[HSE06 hybrid DFT] NbRu5CoAl5 (I-4m2), external pressure of 3 GPa: calculated electronic band gap = 0.00 eV
[HSE06 hybrid DFT] Hf2Zr2C2SeS (P3m1), P3m1-type order, 5% pairs of dissimilar atoms: calculated electronic band gap = 0.00 eV
[HSE06 hybrid DFT] InGa4AlP6 (Pmm2), uniaxially strained by +1% along [001]: calculated electronic band gap = 2.19 eV
[optB88-vdW] CuBi2S4 (C2/m): calculated electronic band gap = 0.00 eV
[MS0] CH2ClI (Pna21): calculated electronic band gap = 4.08 eV
[optB88-vdW] V2CoNiSi2 (P-4m2), (001) biaxial strain, ε = +1%: calculated electronic band gap = 0.00 eV
[DFT (PBEsol)] Ir3B2 (Imma), uniaxially strained by -1% along [001]: calculated electronic band gap = 0.00 eV
[SCAN] Ag2AlGaSe4 (I-4), (001) biaxial strain, ε = +0.8%: calculated electronic band gap = 1.17 eV